DFT results

DFT-LDA predicts that HfO6SnZn2 (010) (No. 14) (10.7 Å slab) has an electron affinity χ of 4.57 eV.
DFT (PBEsol) predicts that AlIn2N3 (010) (No. 44) (15.2 Å slab) has an electron affinity χ of 4.58 eV.
DFT (PBEsol) gives the (010) surface of Ga2AlN3 (Imm2) (4.7 Å film) an electron affinity χ of 4.10 eV.
LAK predicts that an ultrathin sheet of AsGaSe2Te (No. 8) (1 layer thick) (remark: doubtful) has an electron affinity χ of 5.36 eV.
DFT-LDA gives the (110) surface of GeSe2 (I-42d) (10.7 Å film) an electron affinity χ of 4.76 eV.
DFT (PBEsol) predicts that a sheet of Bi2Se3 (under +1% of biaxial strain in its plane) has an electron affinity χ of 5.36 eV.
DFT (PBE) predicts that ordered Sc0.6Al0.4N (010) (No. 71) (8.9 Å slab) has an electron affinity χ of 3.15 eV.
r2SCAN meta-GGA predicts that the (11-20) surface of Cs2O (R-3m) (4.3 Å film) has an electron affinity χ of 0.93 eV. In the lab, Cs2O (R-3m) shows an electron affinity of 0.6 eV (n-type).
HSE06@PBE gives a sheet of Mo2S3Se (C2/m) (2 layers) an electron affinity χ of 4.05 eV.
DFT (PBEsol) predicts that MnO4W (001) (No. 13) (10.0 Å slab) has an electron affinity χ of 4.45 eV.
DFT (PBEsol) gives Cd2HgSTe2 (010) (No. 44) (6.7 Å slab) an electron affinity χ of 4.13 eV.
HSEsol gives an ultrathin sheet of ordered Hf0.75Zr0.25SeTe0.75S0.25 (remark: doubtful: the step to a band edge, which was taken from another method's bands, may not hold here) an electron affinity χ of 5.03 eV.
DFT (PBEsol) gives an ultrathin sheet of Bi2SeTe2 an electron affinity χ of 4.61 eV.
r2SCAN meta-GGA gives ordered HgSe0.5Te0.5 (11-20) (No. 156) (8.8 Å slab) an electron affinity χ of 4.27 eV.
DFT (PBEsol) predicts that I substituting for Se (site 2 of 3) in a sheet of W2Mo2S5Se3 (11.1% I) (remark: doubtful) has an electron affinity χ of 3.70 eV.
HSE06@PBE predicts that the (010) surface of SnSi3 (Fmm2) (19.3 Å film, hydrogen-capped) has an electron affinity χ of 3.68 eV.
DFT (PBEsol) predicts that HgPb3SeTe3 (010) (No. 38) (18.2 Å slab) has an electron affinity χ of 4.16 eV.
DFT (PBE) predicts that the (10-10) surface of wurtzite BeO (P63mc) (7.0 Å film) has an electron affinity χ of 1.43 eV. In the lab, BeO (P63mc) shows an electron affinity of 1.5 eV.
DFT (PBE) predicts that ordered Si0.5Ge0.5 (100) (No. 44) (3.9 Å thick hydrogen-passivated film) has an electron affinity χ of 2.80 eV.
DFT (PBE) predicts that ordered Mg0.25Cd0.75O (010) (No. 38) (8.7 Å slab) has an electron affinity χ of 5.32 eV.
HSE06@PBE predicts that an ultrathin sheet of BiSbSeTe2 (No. 160) (1 layer thick) (remark: doubtful) has an electron affinity χ of 4.20 eV.
DFT-LDA gives an ultrathin sheet of ordered Sb2S1.5Se0.5Te (No. 6) (1 layer thick) (remark: doubtful) an electron affinity χ of 4.72 eV.
DFT (PBEsol) gives hexagonal CdTe (11-20) (13.8 Å slab) an electron affinity χ of 3.97 eV. As measured, CdTe (zinc blende, F-43m) has an electron affinity of 4.3 eV.
HSE06@PBE gives a (101)-oriented surface of stishovite (O2Si) (No. 136) (9.0 Å slab) an electron affinity χ of 2.64 eV. As measured, O2Si (amorphous) has an electron affinity of 0.9 eV (298 K).